Computed values

Calculations on Ba2SI2 (space group R-3m, No. 166) with r2SCAN+rVV10 yield a mn* parallel to the (001) plane of 0.59 mₑ. Calculations on Rb2CaCdAs2 (space group P-4m2, No. 115) with r2SCAN+rVV10 yield a mn* parallel to the (001) plane of 0.14 mₑ and a me* along c of 0.20 mₑ. Calculations on Pr2(HPO3)3·H2O (space group P2_1/c, No. 14) with r²SCAN yield an electron effective mass at 26° from the normal to the bc plane of 4.7 mₑ, an electron m* (∥ b) of 11 mₑ and a me* (26° from [001]) of 39 mₑ. With r2SCAN+rVV10, we obtain for ZrTe6Cl6 (space group Pbcm) a me* along c of 0.69 mₑ, an electron effective mass along the a axis of 3.7 mₑ and an electron m* (∥ b) of 6.1 mₑ. With r²SCAN, we obtain for AmAsO4 (space group I41/a) a mn* parallel to the (001) plane of 10 mₑ and a me* along c of 36 mₑ. Calculations on Li2PaBr6 (space group P-31m, No. 162) with r2SCAN+rVV10 yield a mn* parallel to the (001) plane of 13 mₑ and a me* along c of 37 mₑ. Calculations on C15H11ClO4 (space group P2_1, No. 4) with r2SCAN+rVV10 yield an electron effective mass along the a axis of 3.0 mₑ and an electron m* (∥ b) of 10 mₑ. With r²SCAN, we obtain for KMgH9C2O10 (space group P-1) an electron effective mass at 36° from the a axis of 0.58 mₑ, an electron effective mass at 45° from the normal to the bc plane of 0.59 mₑ and an electron effective mass at 29° from c* of 0.62 mₑ. With r²SCAN, we obtain for Na2MnHfS4 (space group P2/m, No. 10) an electron m* (∥ b) of 0.27 mₑ, a me* along [101] of 0.93 mₑ and a conduction-band effective mass at 3° from [10−1] of 24 mₑ. Calculations on RbAcMo2O7 (space group P4/mmm, No. 123) with r2SCAN+U yield a mn* parallel to the (001) plane of 2.0 mₑ and a me* along c of 5.4 mₑ. With r2SCAN+rVV10, we obtain for Cu2Sn2Cl7 (space group C2/m) an electron effective mass at 18° from the a axis of 6.8 mₑ, an electron m* (∥ b) of 15 mₑ and an electron effective mass at 18° from c* of 44 mₑ. With r²SCAN, we obtain for NaMgHgF5 (space group C2/c) an electron m* (∥ b) of 0.72 mₑ, a me* along [10−1] of 0.80 mₑ and a conduction-band effective mass at 3° from [101] of 0.94 mₑ. With r²SCAN, we obtain for Na4Ce3BiS8 (space group R-3m) a mn* parallel to the (001) plane of 4.4 mₑ and a me* along c of 26 mₑ. Calculations on LiCa2NpN4 (space group I4/mmm, No. 139) with r²SCAN yield a mn* parallel to the (001) plane of 7.4 mₑ and a me* along c of 5.2 mₑ. Calculations on Al4Cr2O9 (space group P-3c1) with r2SCAN+U yield a mn* parallel to the (001) plane of 29 mₑ and a me* along c of 7.0 mₑ. With r2SCAN+rVV10, we obtain for C23H14N2 (space group P2_1, No. 4) an electron m* (∥ b) of 4.6 mₑ and a me* along c of 6.0 mₑ. Calculations on InNbO4 (indium orthoniobate) (space group Cmmm, No. 65) with r²SCAN yield a me* along c of 0.58 mₑ, an electron effective mass along the a axis of 0.78 mₑ and an electron m* (∥ b) of 1.4 mₑ. Calculations on GeS (germanium(II) sulfide) (space group P4/nmm, No. 129) with r2SCAN+rVV10 yield a mn* parallel to the (001) plane of 0.16 mₑ and a me* along c of 0.70 mₑ. With r²SCAN, we obtain for Pb2O3 (space group Pnma) an electron effective mass along the a axis of 1.6 mₑ, a me* along c of 2.2 mₑ and an electron m* (∥ b) of 2.6 mₑ. Calculations on C24H14O (space group P2_1, No. 4) with r2SCAN+rVV10 yield a conduction-band effective mass at 10° from [10−1] of 2.9 mₑ, an electron m* (∥ b) of 10 mₑ and a conduction-band effective mass at 22° from [101] of 30 mₑ. With r2SCAN+rVV10, we obtain for Cs3Sm2BiTe6 (space group C2/m) an electron effective mass at 7° from c* of 0.57 mₑ, an electron m* (∥ b) of 0.80 mₑ and an electron effective mass at 7° from the a axis of 0.86 mₑ. With r2SCAN+rVV10, we obtain for ordered CsYTe1.5Se0.5 (space group P3m1, No. 156) a mn* parallel to the (001) plane of 0.45 mₑ and a me* along c of 0.61 mₑ. Calculations on Tl4Ta2Se11 (space group P-1) with r2SCAN+rVV10 yield a conduction-band effective mass at 10° from [110] of 1.0 mₑ, a conduction-band effective mass at 12° from [10−1] of 2.6 mₑ and a conduction-band effective mass at 13° from [1−11] of 4.1 mₑ. With r2SCAN+rVV10, we obtain for MgAl2I8 (space group C2/m) an electron effective mass at 3° from the normal to the bc plane of 0.43 mₑ, an electron m* (∥ b) of 0.56 mₑ and a me* (3° from [001]) of 2.2 mₑ.